First-principles data

Crystal  System  Theory  Remark  Energy relative to AbC AbbA stacking [meV per unit cell]  Vertical distance between the nearest atomic planes of adjacent layers [Å]
bilayer of GaSe-type Ga2SeTe (Te-Ga-Ga-Se from the bottom) on ZrSe2 midway between AbC AbbA and AbC BccB stacking  stacking listed bottom to top, anions in uppercase, layers strained to a common in-plane lattice constant  optB86b-vdW  not checked against measurements; rough, as the gap is nearly or fully closed; sensitive to the choice of valence shells  25.14  3.339